Calculated properties

When Pb2SSe (space group P2/m) (+2% biaxial strain in the (010) plane) is calculated with PET-MAD-S 1.6 (machine-learned potential), the volume is 29 Å³ per atom. When SrCaTi2O6 (space group Cmcm) (-0.75% biaxial strain in the (010) plane) is calculated with GGA-PBEsol, the lattice parameter along the a axis is 7.632 Å, the unit-cell edge length b is 7.770 Å, the lattice parameter c is 7.660 Å, the density ρ is 4.670 g cm⁻³, the ⟨d_NN⟩ is 2.056 Å and the minimum first-shell distance around Ti is 1.947 Å.